DFT results

CsNaInI3 (P21/m) was studied in r2SCAN+rVV10, where its barycentre of the filled part of the I 5p band referenced to the valence band edge Ev equals -1.96 eV.
NaSbTeS (#160) was studied in r2SCAN+rVV10, where its barycentre of the filled part of the Te 5p band referenced to the valence band edge Ev equals -2.05 eV, its S 3p orbital occupancy per atom equals 4.9 and its barycentre of the filled part of the S 3p band referenced to the valence band edge Ev equals -2.41 eV.
LaPoBr (#62) was studied in r2SCAN+rVV10, where its barycentre of the filled part of the Br 4p band referenced to the valence band edge Ev equals -4.32 eV.
HgSnCl2 (#166) was studied in r2SCAN+rVV10, where its barycentre of the filled part of the Cl 3p band referenced to the valence band edge Ev equals -3.56 eV.